Pd(111) slab, initially bare, with Br surface coverage of 1.3 atoms per square nanometre, periodic surface cell, 0.79 nm² in area by r2SCAN+rVV10 (remark: its electronic state is in doubt; r2SCAN+rVV10's magnetism here may be an artefact) → average Bader charge of added Br at an fcc hollow site, bonded to 3 Pd -0.28 e, d_avg(Br–Pd) for fcc-hollow Br adatoms each bound to 3 Pd 2.551 Å
fluorinated monoclinic HfO2(001), with 7.6 bridging F per nm², surface Hf atom (bonded to 4 O and 2 F, and to F of the adsorbate; 1.1 Å below the adsorbate-free surface's top heavy atom; one of 2 alike) beside reacted hexafluorobutadiene (split into C4F5 (on Hf and O) and F (on Hf)), coverage 0.95 per nm² by r2SCAN ΔSCF on r2SCAN+rVV10 geometries (remark: its lab check passed, but had no case like this; one of several forms of this termination; the surface is metastable, as it has a lower form; other products may be lower; less sure for a transition metal in a compound) → binding energy offset of the hafnium 4f7/2 photoemission peak from the substrate's own peak 0.15 eV, initial-state contribution to the Hf 4f7/2 core-level shift relative to the substrate peak -0.15 eV, ΔBE_final(Hf 4f7/2) vs. substrate peak 0.30 eV
isolated slab with 5 metal-atom layers built from bulk P21/c Hf0.5Zr0.5O2 in the (-111) orientation, alternating Hf and Zr planes, 4 O replaced by NH per 44 Å² cell on each surface by r2SCAN+rVV10 (remark: not checked against measurements) → average bond length d_avg of surface O coordinated to 4 metal atoms 2.18 Å, avg. Bader charge of surface O (CN = 4) -1.36 e
a regular Al-O bond near the interface of amorphous Al2O3 on amorphous SiO2, 0.6 Å into the amorphous Al2O3 from interface 1, total charge 0, reaction: among the atoms of Al-O + HF, a step that breaks Al-O, Al-O, Al-F and O-H and forms Al-F, Al-F, O-H and O-H by RPBE (remark: one path at one site in one model; not checked against measurements) → formation energy of the initial state from the neutral site and gas-phase HF -0.42 eV, final-state energy relative to the isolated neutral site and gas-phase HF -0.32 eV
threefold-coordinated C adatom atop a second-layer C, bonded to three Si and carrying a dangling bond, near the SiO2/4H-SiC interface on the polar faces, 0.5 Å into the amorphous SiO2 from interface 1, the Si face, (0001), of 4H-SiC against SiO2, total charge +1, reaction: among the atoms of C-H + H in a bond of the channel, a step that breaks C-H, Si-C and Si-H and forms C-Si and C-H by r2SCAN (remark: one path at one site in one model; a more direct path may be much lower; the same calculation in HSE06 missed its lab check) → activation energy of the forward reaction 0.91 eV, activation energy of the reverse reaction 3.47 eV
amorphous ternary oxide containing indium and gallium in a mole ratio of 3 to 1, O atom (bonded to 2 In and 1 Ga; 2.65 Å from the defect) at interstitial H (charge +1; as a hydroxyl; nearest metals Ga at 2.2 Å, In at 2.6 Å, In at 3.0 Å, Ga at 3.1 Å and In at 3.2 Å) by LAK on r2SCAN geometries (remark: such values missed their lab check; a learned potential made the glass) → ¹⁷O quadrupolar coupling constant C_Q 4.05 MHz
eighth intermediate in the aqueous cleavage of the Si-N bond of SiF2-NH in the ring SiF2NH(SiH2NH)3 (a cluster model of silicon nitride) by water (helped by H3PO4), 3 further explicit waters, etchant at 1 mol/L, associative path; at this point: adduct by B3LYP-D4/C-PCM → r(Si–N_leaving) 1.862 Å, length of the new Si-O bond 1.681 Å, angle subtended at the central atom by the added group and the leaving group 112 degrees
α-cristobalite SiO2(101) with 4.9 NH2 per nm², etch step (*O)2SiF2 + H2O(g) → (*O)SiF2(OH) + *OH (H2O breaking the Si-O back bond; once the site has reacted with 1 HF), 1.63 nm² cell by transition-state theory on HSE06-D3(BJ)//r2SCAN+rVV10 with a CCSD(T) cluster correction (remark: r2SCAN+rVV10 missed its lab check on barriers; the surface is metastable, as it has a lower form) → log10 of the reaction rate per free site in s⁻¹ from the gas phase at 1 Torr and 25 °C -16.7, log10 of the reaction rate per free site in s⁻¹ from the gas phase at 1 Torr and 250 °C -8.9, log10 of the reaction rate per free site in s⁻¹ from the gas phase at 1 Torr and 600 °C -4.7, log10 of the rate constant in s⁻¹ for reaction from the adsorbed state at 25 °C -13.2, log10 of the rate constant in s⁻¹ for reaction from the adsorbed state at 250 °C -2.9, log10 of the rate constant in s⁻¹ for reaction from the adsorbed state at 600 °C 2.6
ordered In0.25Al0.75P (P-43m, no. 215), Ni substitutional on In (Ni_In), ordered phase of the alloy by r2SCAN (remark: this charge state isn't settled) → nearest-neighbour Ni–P distance, charge state +1 2.25 Å, displacement of Ni from the lattice site in charge state +1 0.02 Å
MgO (Fm-3m), Rh on Mg's site, charge +2, spin 1/2, about D4h symmetry by PBEsol on HSE06 geometries → combined contribution of all magnesium atoms to the net spin magnetisation 0.02 electrons, combined contribution of all oxygen atoms to the net spin magnetisation 0.39 electrons, combined contribution of all rhodium atoms to the net spin magnetisation 0.59 electrons
gaseous Mg(OH)(Me-amd), name: (N,N'-dimethylacetamidinato)(hydroxo)magnesium by ωB97M-V without VV10//ωB97X-D3(BJ) (remark: not checked against measurements) → static isotropic electronic polarizability α_iso 13.5 Å³
RuSi (Pm-3m), dissolved Mo, rich limits set by the pure elements or spontaneous vacancies, ignoring other compounds by PBEsol on r2SCAN geometries (remark: not checked against measurements; this route is in doubt) → Q_int (equilibrium, Ru-rich, from the most stable site) 8.89 eV, Q_int (equilibrium, Si-rich, from the most stable site) 9.81 eV